Simulation summary

clean Si(001)-(2×1) under +3.0% biaxial strain, reaction SiH2Cl2(g) → SiHCl2* + H* (dissociative adsorption) at the two atoms of one dimer (bare Si and bare Si), 2.51 nm² simulation cell
functional: RPBE//r2SCAN+rVV10
remark: r2SCAN+rVV10 missed its lab check on barriers
surface reaction barrier from the adsorbed reactant, E_act: 0.08 eV
ETS − E(separated reactants): 0.28 eV
reverse activation energy: 2.01 eV
energetic span of the reaction path (largest rise from any state to a later one): 0.28 eV

β-Si3N4(0001) with 6.0 OH and 6.0 NH per nm², etch step (*N)2(*NH)Si(OH) + HF(g) → (*N)(*NH)SiF(OH) + *NH (HF breaking the Si-N back bond (to *N)), 1.50 nm² cell
functional: HSE06-D3(BJ)//r2SCAN+rVV10
remark: r2SCAN+rVV10 missed its lab check on barriers; the surface is metastable, as it has a lower form
E(TS) − E(adsorbed reactants): 1.31 eV
energy of the transition state with respect to the infinitely separated reactants: 0.84 eV
reverse activation energy: 0.78 eV

α phase of the clean GaAs(001)-c(4×4) surface, reaction In(CH3)3(g) → In(CH3)2* + CH3* (dissociative adsorption; In(CH3)2 goes to the As atom and CH3 to the Ga atom) at the two atoms of one dimer (bare Ga and bare As), central dimer of the block, 1.28 nm² surface cell
functional: r2SCAN+rVV10
remark: this method missed its lab check on barriers; a lower path may exist; no saddle was found
activation energy from the start of the reaction path: 0.00 eV

GaN(0001) surface with spectator H adatoms away from the reaction site, reaction OH* + H* → H2O(g) (recombinative desorption) at two neighbouring top atoms (Ga-OH and Ga-H), H on 3 of every 4 surface atoms, 1.05 nm² slab cell
functional: HSE06-D3(BJ)//r2SCAN+rVV10
remark: r2SCAN+rVV10 missed its lab check on barriers
activation energy: 1.71 eV
energy barrier of the reverse surface reaction, from adsorbed products: 0.09 eV
overall energy barrier including desorption (largest rise from any state to a later one): 2.87 eV

a-HfO2 with 6.7 F/nm², ligand transfer F* + AlCl(CH3)2 → Cl* + AlF(CH3)2, which hands Cl to a top Hf atom (originally bonded to 5 F and 1 O), in-plane supercell area: 1.19 nm2
functional: r2SCAN+rVV10
remark: this method missed its lab check on barriers; a higher saddle may lie on the way; a lower path may exist; one patch of a glass that a learned potential made; the barrier may be largely the molecule's release from another site; the surface is metastable, as it has a lower form
forward activation barrier starting from the adsorbed reactant: 0.70 eV
ETS − E_separated reactants: -1.28 eV
transition-state energy relative to the adsorbed products: 0.58 eV
overall barrier including desorption (largest rise from any state to a later one): 2.00 eV

clean Ru(0001), reaction CoCp(CO)2 → Co(C5H5)(CO)* + CO* (dissociative adsorption), 1.01 nm² simulation cell
functional: r2SCAN+rVV10
remark: this method missed its lab check on barriers; no saddle was found
activation energy from the start of the reaction path: 0.00 eV

amorphous SiO2 with 4.1×10¹⁴ OH/cm², reaction O-H* + SiMe3(OEt) → O-SiMe2(OEt)* + CH4 (first ligand exchange), 1.45 nm² simulation cell
functional: RPBE//r2SCAN+rVV10
remark: r2SCAN+rVV10 missed its lab check on barriers; a higher saddle may lie on the way; one patch of a glass that a learned potential made; the saddle covers only part of the step
surface reaction barrier from the adsorbed reactant, E_act: 1.68 eV
ETS − E(separated reactants): 1.78 eV
energy barrier of the reverse surface reaction, from adsorbed products: 2.78 eV
overall energy barrier including desorption (largest rise from any state to a later one): 1.78 eV

phosphosilicate glass with one P to eight Si (modelled as Si32P4O74), reaction P-O + H2O → P-OH + H-O of one molecule with one P-O bond, at one 1.54 Å bond picked as typical, with the attacked P bonded to 4 O, and the leaving O to 1 P and 1 Si at an angle of 157° to the bond
functional: r2SCAN on r2SCAN+rVV10 geometries
remark: barely checked against measurements; the glass is a bond-switching model; other bonds change too; probably about 0.2 eV too low, to judge by coupled cluster on molecules; the highest of 2 saddles; the H passes by way of another atom; includes the molecule's move from another atom, where it may react more easily; a higher saddle may lie on the way
E_act with respect to the molecule's most favorable state next to the bond: 1.04 eV

fluorinated monoclinic ZrO2(-111), with 18.0 F per nm², etch step HCl(g) → Cl (on 1 Zr) + H (on 1 O) (HCl splitting its H-Cl bond, starting over Zr and O), lateral cell size: 1.33 nm²
functional: r2SCAN+rVV10
remark: not checked against measurements; a higher saddle may lie on the way; the saddle covers only a later part of the step; the surface is metastable, as it has a lower form
E(TS) − E(adsorbed reactants): 0.95 eV
energy of the transition state with respect to the infinitely separated reactants: 0.57 eV
overall Ea (max. rise from any state to a later state): 0.95 eV

Si0.5Ge0.5(100), with OH on each dimer's Si and H on its Ge, on alternate sides of the row, reaction O-H* + HfCl4 → O-HfCl3* + HCl (first ligand exchange), 1.22 nm² cell
functional: rev-vdW-DF2//r2SCAN+rVV10
remark: r2SCAN+rVV10 missed its lab check on barriers; one random arrangement of the alloy
surface reaction barrier from the adsorbed reactant, E_act: 0.67 eV
ETS − E(separated reactants): -0.36 eV
energy barrier of the reverse surface reaction, from adsorbed products: 0.41 eV
overall energy barrier including desorption (largest rise from any state to a later one): 0.67 eV

amorphous Al2O3 with 7.2 OH per nm², reaction OH* + Si(nBu)(OH)3 → C4H11O3Si* + H2O (Si(nBu)(OH)3 = butyltrihydroxysilane), 1.11 nm² cell
functional: rev-vdW-DF2//r2SCAN+rVV10
remark: r2SCAN+rVV10 missed its lab check on barriers; one patch of a glass that a learned potential made; the slab has a lower form
ETS − EIS, with the adsorbed state as initial state (IS): 0.74 eV
energy of the transition state with respect to the separated reactants: -1.12 eV

Cu(111) with 4.6×10¹⁴ Br/cm² on its terrace, etch step *CuBr + *Br → CuBr2(g) (the Cu is an adatom, and takes Br from the terrace), in-plane supercell area: 0.88 nm2
functional: RPBE//r2SCAN+rVV10
remark: not checked against measurements; the saddle may be that of another motion
activation energy: 0.09 eV
transition-state energy relative to the adsorbed products: 0.47 eV

clean TiN(100) surface, reaction [C4H10N]* + Ru(tmm)(CO)3 → [C4H10N]Ru(tmm)(CO)2* + CO (Ru(tmm)(CO)3 = tricarbonyl(trimethylenemethane)ruthenium) at a full inhibitor layer of butylamine (bound by BuNH2 → C4H10N* + ½ H2; 5.6 per nm²), 1.78 nm² periodic slab model
functional: rev-vdW-DF2//r2SCAN+rVV10
remark: not checked against measurements; from a constrained structure, not a true saddle; its electronic state is in doubt
ETS − EIS, with the adsorbed state as initial state (IS): 4.04 eV

fluorinated β-Ga2O3(010), with 11.6 F per nm², ligand transfer F* + AlCl(CH3)2 → Cl* + AlF(CH3)2, which hands Cl to a top Ga atom (originally bonded to 3 F and 2 O; already with 2 Cl in place of as many F), 1.37 nm² cell
functional: RPBE//r2SCAN+rVV10
remark: r2SCAN+rVV10 missed its lab check on barriers; a higher saddle may lie on the way; the surface is metastable, as it has a lower form
forward activation barrier starting from the adsorbed reactant: 1.08 eV
ETS − E_separated reactants: 0.22 eV

clean W(110), reaction C2H3O2* → C2H3O* + O* at a full inhibitor layer of acetic acid (bound by AcOH → C2H3O2* + ½ H2; 7.4 per nm²), 1.48 nm² periodic slab model
functional: r2SCAN+rVV10
remark: this method missed its lab check on layers' densities and losses
activation barrier: 2.20 eV

dimerized Ge(100)-(2×1) with one terminal Ge-H bond per dimer atom, etch step (*Ge)2(*GeH)GeH + HCl(g) → (*Ge)(*GeH)GeHCl + *GeH (HCl breaking the Ge-Ge back bond), lateral cell size: 1.28 nm²
functional: r2SCAN+rVV10
remark: this method missed its lab check on barriers; a lower path may exist
E(TS) − E(adsorbed reactants): 1.38 eV
energy of the transition state with respect to the infinitely separated reactants: 1.17 eV
reverse activation energy: 1.04 eV
overall Ea (max. rise from any state to a later state): 1.38 eV

pristine MgO(100), etch step *Mg + *OH + HBr(g) → *Mg-Br + H2O(g) (HBr turning OH into H2O; once the site has reacted with 1 HBr), lateral cell size: 1.41 nm²
functional: RPBE//r2SCAN+rVV10
remark: not checked against measurements; a barrierless path may exist
E(TS) − E(adsorbed reactants): 0.95 eV
energy of the transition state with respect to the infinitely separated reactants: 0.70 eV
backward activation energy Ea,b (adsorbed products as reference): 0.06 eV
overall energy barrier (largest increase from any state to a subsequent one, including desorption): 0.95 eV

AlN(10-10) surface with every top-layer Al capped by one NH2 and every top-layer N capped by one H, reaction N-H* + N-AlMeCl* → (N)2AlCl* + CH4 (later ligand exchange; following N-H* + AlMe2Cl → N-AlMeCl* + CH4; the grafted Al is bonded to one N and one NH2 of the surface), 0.93 nm² simulation cell
functional: HSE06-D3(BJ)//r2SCAN+rVV10
remark: r2SCAN+rVV10 missed its lab check on barriers; may be largely strain
activation energy: 1.71 eV
energy barrier of the reverse surface reaction, from adsorbed products: 1.19 eV

OH-terminated a-MoO3 (4.1 OH/nm²) as a model for molybdenum native oxide, reaction O-H* + RuO4 → O* and (RuO4·H)*, 1.46 nm² periodic slab model
functional: optB88-vdW//r2SCAN+rVV10
remark: r2SCAN+rVV10 missed its lab check on barriers; a lower path may exist; one patch of a glass that a learned potential made
ETS − EIS, with the adsorbed state as initial state (IS): 1.13 eV
energy of the transition state with respect to the separated reactants: 0.58 eV

H-covered In0.5Ga0.5P(001)-2×2, reaction Zn(CH3)2(g) + H* → ZnCH3* + CH4(g) (exchange with a surface group; the molecule's C atom bonds to the surface group's H atom, and the rest of the molecule stays on the surface) at a surface P atom, one H on each dimer, 1.28 nm² cell
functional: HSE06-D3(BJ)//r2SCAN+rVV10
remark: not checked against measurements; one random arrangement of the alloy
surface reaction barrier from the adsorbed reactant, E_act: 0.96 eV
ETS − E(separated reactants): 0.25 eV
energy barrier of the reverse surface reaction, from adsorbed products: 1.69 eV
overall energy barrier including desorption (largest rise from any state to a later one): 0.96 eV